First-principles data

Compound  Case  Theory  Remark  Result
bare NiSi(010) surface, indexed in Pnma with b as the shortest axis  reaction SiMe3(NMe2) → SiMe3* + NMe2* (SiMe3(NMe2) = (dimethylamino)trimethylsilane), 1.13 nm² cell  rev-vdW-DF2//r2SCAN+rVV10  not checked against measurements; the slab has a lower form  reaction energy from the separated reactants to the adsorbed products -1.22 eV
clean Si(001)-(2×1) apart from the reaction site  reaction PH2* → PH* + H* (decomposition of an adsorbed fragment; the group's H moves to a surface Si atom that is two bonds from its site, and its P atom bonds to a surface Si atom that is two bonds from its site) at the two atoms of one dimer (Si-PH2 and Ge-H), 2.36 nm² cell  HSE06-D3(BJ)//r2SCAN+rVV10  not checked against measurements; a bare dimer is flat rather than buckled in some state  reaction energy ΔE -0.24 eV; ΔE to the best-site product found -0.52 eV
scission of CH<sub>3</sub>N(CH<sub>2</sub>)CH<sub>3</sub>* into CH<sub>3</sub>N(CH)CH<sub>3</sub>* and H* on the (100) face of the δ phase of Ni<sub>2</sub>Si terminated by Ni (axes b < a < c)  -  rev-vdW-DF2  not checked against measurements  reaction energy E<sub>rxn</sub>, non-interacting separate adsorbates 0.47 eV
Co(0001), with a full layer of H in fcc hollows  reaction H2 → H* + H*, 0.84 nm² cell  RPBE//r2SCAN+rVV10  not checked against measurements  reaction energy from the separated reactants to the adsorbed products 1.54 eV
reaction Mo(PhEt)* + O* → Mo* + cyclo[C(CH2CH3)(O)CHCHCHCHCH]* on Mo(321)  PhEt: ethylbenzene  RPBE//rev-vdW-DF2  this method puts whole depositions too far uphill  reaction energy E<sub>rxn</sub>, non-interacting separate adsorbates 1.46 eV
elementary step SiFCH3* + * → SiCH3* + F* on NbSi2(10-12) with Si termination  -  r2SCAN+rVV10//rev-vdW-DF2  not checked against measurements  reaction energy E<sub>rxn</sub>, non-interacting separate adsorbates -0.50 eV
conversion of adsorbed CH<sub>2</sub>CHCH<sub>2</sub> and adsorbed oxygen into adsorbed CH<sub>2</sub>CHCH and adsorbed OH on Ir(211)  -  r2SCAN+rVV10//rev-vdW-DF2  not checked against measurements  reaction energy E<sub>rxn</sub>, non-interacting separate adsorbates 0.17 eV
bare Cu(111) surface  reaction HfCl4 → HfCl3* + Cl* at a full inhibitor layer of diethyl sulfide (bound by Et2S → C4H9S* + ½ H2; 2.7 per nm²), 1.48 nm² cell  rev-vdW-DF2//r2SCAN+rVV10  not checked against measurements; the inhibitors move aside, over an unknown barrier  reaction energy from the separated reactants to the adsorbed products -0.46 eV
reaction Ti(cyclo[CCHCHCHCH])(N(CH3)2)3* → Ti(N(CH3)2)3* + cyclo[CCHCHCHCH]* on Si-terminated C54-TiSi2(111)  -  RPBE//rev-vdW-DF2  this method puts whole depositions too far uphill; the surface itself rearranges  reaction energy E<sub>rxn</sub>, non-interacting separate adsorbates 0.04 eV
bare Ru(0001) surface  reaction TiCl4 → TiCl3* + Cl* at a full inhibitor layer of acetylacetone (enol) (bound by Hacac → C5H7O2* + ½ H2; 2.5 per nm²), 1.57 nm² cell  optB88-vdW//r2SCAN+rVV10  not checked against measurements; other bonds change too; the inhibitors move aside, over an unknown barrier  reaction energy from the separated reactants to the adsorbed products -0.95 eV
mono-H-terminated Si(111), one H per top-layer Si  etch step (*Si)3SiF + F(g) → (*Si)2SiF2 + *Si• (F• breaking the Si-Si back bond), 1.15 nm² cell  RPBE//r2SCAN+rVV10  not checked against measurements  energy of reaction, separated reactants to product -3.12 eV
Al(CH<sub>3</sub>)ClF* → Al(CH<sub>3</sub>)Cl* + F* on the Al-terminated Al<sub>3</sub>Ta(110) surface  -  r2SCAN+rVV10//rev-vdW-DF2  this method puts whole depositions too far uphill  reaction energy E<sub>rxn</sub>, non-interacting separate adsorbates 0.80 eV
bare Pt(111) surface  reaction RuO4 → RuO3* + O* (dissociative adsorption), 1.07 nm² cell  rev-vdW-DF2//r2SCAN+rVV10  not checked against measurements; its electronic state is in doubt  product energy referenced to the separated reactants -1.63 eV; reaction energy at the most stable site found, from separated reactants to product -1.92 eV
CH<sub>2</sub>N(ads) → CH<sub>2</sub>(ads) + N(ads) on RhAl(110) with mixed Al/Rh termination  -  r2SCAN+rVV10//rev-vdW-DF2  not checked against measurements  reaction energy E<sub>rxn</sub>, non-interacting separate adsorbates 0.96 eV
the reaction CH3C(NH)NH2* → CH3C(N)NH2* + H* on Al/Co-terminated CoAl(110)  -  r2SCAN+rVV10//rev-vdW-DF2  not checked against measurements; the slab's lower magnetic state isn't used  reaction energy E<sub>rxn</sub>, non-interacting separate adsorbates -0.82 eV
amorphous MoO<sub>3</sub> slab with a surface OH density of 4.1 per nm², modeling the native oxide on molybdenum  reaction OH* + H2 → H* + H2O, 1.46 nm² cell  ωB97M-V//r2SCAN+rVV10  not checked against measurements; one patch of a glass that a learned potential made  reaction energy from the separated reactants to the adsorbed products 1.11 eV